Computed values

Calculations on Rb2Na2SeTe (No. 99) with r²SCAN+SOC yield an atomic volume of 34.3 A^3/atom.